First-principles data

* In4P3As in Cm: GGA-PBEsol Voigt–Reuss–Hill shear modulus 30.79 GPa, VRH-averaged elastic modulus E 79.59 GPa, Hill-averaged Poisson ratio 0.292, Vickers hardness predicted by an empirical model 4.650 GPa, longitudinal sound speed in the polycrystalline material 4.583 km s⁻¹